Simulation summary

## Ir4Fe11Mn (space group Pm-3m, No. 221)
OFR2 results
remark: doubtful: it includes the strain energy of another functional's geometry
Fe3Ir–Mn3Ir mixing energy (Fm-3m endmembers as reference): 8.905 meV/atom